Calculated properties

| crystal | symmetry | measured | functional | bulk modulus K [GPa] |
|---|---|---|---|---|
| Sr2YN2 | R-3m | - | r2SCAN+rVV10 | 49 |
| La5Ni2Si3 | Cmcm | - | r2SCAN | 50 |
| Be3TaN3 | P-6m2 | - | r2SCAN | 265 |
| Sc2Al2Te5 | P63/mmc | - | r2SCAN+D4 | 32 |
| Cu3PSe2S2 | P-421m | - | r2SCAN | 79 |
| CsSc6Zr3Te12 | P-62m | - | r2SCAN+rVV10 | 28 |
| InWO4 | Cmmm | - | r2SCAN+U | 214 |
| hexagonal Mn5Si3 | P63/mcm | - | r2SCAN | 147 |
| CsSc13Ti6S32 | P2/m | - | r2SCAN+rVV10 | 23 |
| Na8Au2Te5Br2Cl28 | P-1 | - | r2SCAN+rVV10 | 13 |
| CsNiPd3Te2 | Amm2 | - | r2SCAN | 37 |
| Na3SrNb4O12 | Im-3 | - | r2SCAN | 145 |
| Li2CoN | C2/m | - | r2SCAN | 60 |
| Sr3MnGe2O9 | P-3m1 | - | r2SCAN | 192 |
| ordered In0.75Al1.25O3 | Ia-3d | - | r2SCAN | 184 |
| Ca3IrIn5 | P-62m | - | r2SCAN | 51 |
| CsAlS2 | C2/c | - | r2SCAN | 17 |
| BaHfZrOs3PtAl2 | Pmmn | - | r2SCAN | 63 |
| tetragonal GeS2 | I-42d | GeS2 (amorphous): bulk modulus 13.5 GPa | r2SCAN+rVV10 | 27 |
| Sr3MgGeTe2 | P4/nmm | - | r2SCAN+rVV10 | 38 |
| CuBe2AlS4 | Pmn21 | - | r2SCAN | 92 |
| TiAg2Al5 | I4/mmm | - | r2SCAN | 106 |
| Nb2O5 | P41212 | - | r2SCAN | 174 |
| Rh2InP2 | I4/mmm | - | r2SCAN+rVV10 | 68 |